Calculated properties

harmonic transition-state theory on RPBE//rev-vdW-DF2 run on dissociation of adsorbed SiBrCl into adsorbed SiCl and Br on Si/Ti-terminated C54 TiSi2(131) (a < b < c setting) (remark: further bonds break past the saddle) finished: base-10 logarithm of the forward reaction rate constant in s⁻¹ at 200 °C = 12.2, base-10 logarithm of the forward reaction rate constant in s⁻¹ at 300 °C = 12.2, base-10 logarithm of the forward reaction rate constant in s⁻¹ at 400 °C = 12.2, 300 °C reverse rate constant per site at unit coverages, log10(k/s⁻¹) = 8.7
ωB97M-V//ωB97X-D3(BJ) run on Co⁺ + O dissociation channel of isolated CoO⁺ (remark: not checked against measurements; unsure, as CCSD(T) disagrees) finished: dissociation energy at 0 K = 2.62 eV
r2SCAN run on Ir (iridium), silicon-vacancy complex (V_Ir–Si_Ir), lowest-energy structure on the migration pathway (remark: the same calculation in PBEsol missed its lab check) finished: minimum principal component of the elastic dipole tensor (positive = expansive) = -17.0 eV, P_2, elastic dipole tensor eigenvalue with P_1 ≤ P_2 ≤ P_3 (positive for expansion) = -15.8 eV, maximum eigenvalue of the elastic dipole tensor P_ij (positive = expansive) = -15.4 eV
PBEsol ΔSCF on r²SCAN+rVV10 geometries run on F/a-Al2O3 at 7.2 F atoms nm⁻², surface Al atom (bonded to 4 O and F, and to O of the adsorbate; 1.7 Å below the adsorbate-free surface's top heavy atom) beside intact adsorbed HCOOH, surface concentration Γ = 0.90 nm⁻² (remark: its lab check passed, but had no case like this; one small patch, and a learned potential made the glass; the surface is metastable, as it has a lower form; its calibration, in a metal, may not carry over) finished: binding energy E_b of the aluminum 2p3/2 level with respect to the vacuum level of the surface without adsorbates (calibrated to one measured line) = 81.63 eV
HSE06 ΔSCF on r²SCAN+rVV10 geometries run on hydroxylated m-HfO2(-111) slab with 2.3 singly coordinated and 2.3 bridge-bonded OH groups per nm² of surface, Si atom (bonded to 3 H and N, and to 2 O of the surface) of intact adsorbed trisilylamine, surface concentration Γ = 0.76 nm⁻² (remark: its lab check passed, but had no case like this) finished: binding energy E_b of the silicon 2p3/2 level with respect to the vacuum level of the surface without adsorbates (calibrated to one measured line) = 105.98 eV
r2SCAN run on a-In2O3, O atom (bonded to 4 In at 2.12 to 2.40 Å), no defects, quench #3 (remark: such values missed their lab check; a learned potential made the glass) finished: ¹⁷O C_Q = -2.52 MHz, quadrupole asymmetry parameter η = 0.55
r²SCAN+rVV10//rev-vdW-DF2 run on the reaction HCOOH* → HCO* + OH* on Rh(111) (remark: the same calculation in rev-vdW-DF2 missed its lab check; the slab's lower magnetic state isn't used) finished: E_TS − E_IS, with the adsorbed reactant as initial state = 0.45 eV, transition-state energy referenced to the vapor-phase reactant = -0.48 eV
optB88-vdW//rev-vdW-DF2 run on adlayer of dmpd on Ru(10-11), 1.59 nm² cell, dmpd: 2,4-dimethylpentadienyl (remark: not checked against measurements) finished: adsorbate formation energy averaged over the layer, 0.6 nm⁻², with chemical potentials set by CH4(g) and H2(g) = 3.84 eV, adsorbate formation energy averaged over the layer, 1.3 nm⁻², with chemical potentials set by CH4(g) and H2(g) = 3.91 eV, adsorbate formation energy averaged over the layer, 1.9 nm⁻², with chemical potentials set by CH4(g) and H2(g) = 4.09 eV, adsorbate formation energy averaged over the layer, 2.5 nm⁻², with chemical potentials set by CH4(g) and H2(g) = 4.32 eV
r²SCAN with HSE06 band edges run on B-tantala (space group C2/c), erbium substituting for tantalum (Er_Ta), Δμ_i = 0 for all elements, relative to the elemental phases (remark: the guest's 4f shell is frozen; not checked against measurements) finished: formation energy with the Fermi level at midgap = 1.27 eV, ground-state defect charge for E_F − E_V = E_g/2 = -2 e
RPBE run on RhAl (rhodium aluminide) (space group Pm-3m), chlorine interstitial (Cl_i) (remark: not checked against measurements; may not be converged with the cell's size) finished: formation energy relative to the most stable Cl site in the extreme Rh-rich limit, where a native defect has zero formation energy = 3.90 eV, formation energy relative to the most stable Cl site in the extreme Al-rich limit, where a native defect has zero formation energy = 3.88 eV, formation energy relative to the most stable Cl site, at the midpoint of the chemical potential range = 3.14 eV
LAK on r²SCAN geometries run on amorphous gallium-zinc oxide (2:1 Ga:Zn), O atom (bonded to 2 Ga and 1 Zn; 3.71 Å from the defect) at interstitial H (charge -1; as a hydroxyl; nearest metals Ga at 2.4 Å, Ga at 2.4 Å, Ga at 2.5 Å, Ga at 2.5 Å and Ga at 2.6 Å) (remark: such values missed their lab check; a learned potential made the glass; metals trap two of the electrons, and in HSE06 such forms are almost never as stable as charge +1) finished: ¹⁷O C_Q = 3.97 MHz
PBEsol + defect scattering theory run on NbSi2 (niobium disilicide) (space group P6222), off-center O on the Si site (remark: not checked against measurements) finished: Tr(Δρ_0)/(3c) (c → 0) = 68.6 μΩ cm per at.%
LAK on r²SCAN geometries run on amorphous InGaZnO4 of low density (4.75 g/cm³), In atom (bonded to 5 O and 1 H; to 6 O without the defect; 2.00 Å from the defect) at an O vacancy holding two H (charge 0; as two H on metals; the missing O was bonded to 2 In, 1 Ga and 1 Zn; nearest metals Zn at 2.0 Å, Ga at 2.4 Å, In at 2.5 Å, In at 2.5 Å and Ga at 3.3 Å) (remark: such values missed their lab check, which had only other elements; a learned potential made the glass) finished: ¹¹⁵In quadrupolar coupling constant C_Q = -180 MHz
harmonic transition-state theory on RPBE//rev-vdW-DF2 run on reaction CH3C(CH2)CH2* → tmm* + H* on Al-terminated θ-CuAl2(001), tmm: trimethylenemethane finished: base-10 logarithm of the forward reaction rate constant in s⁻¹ at 200 °C = 4.3, base-10 logarithm of the forward reaction rate constant in s⁻¹ at 300 °C = 5.9, base-10 logarithm of the forward reaction rate constant in s⁻¹ at 400 °C = 7.0, 300 °C reverse rate constant per site at unit coverages, log10(k/s⁻¹) = 3.3
PBE0-D3(BJ)/SMD//B3LYP-D4 with 12 explicit outer waters run on acid–base equilibrium [In(NH3)2(H2O)4]³⁺ ⇌ H⁺ + [In(NH3)2(OH)(H2O)3]²⁺ in aqueous medium (remark: the same calculation in ωB97M-V/SMD missed its lab check; the method's mean absolute error on like measurements is 2.2 log units) finished: dissociation constant (pKa, 25 °C) = 0.5
HSE06 run on O-vacancy defect near the SiO2/Si(001) interface, structure 2, within a-SiO2, 2.5 Å beyond interface 1, first shell of 2 Si (remark: one site in one model) finished: total spin magnetic moment (q = 0) = 0.00 μB, minimum silicon–silicon separation across the vacancy in the 0 charge state = 2.53 Å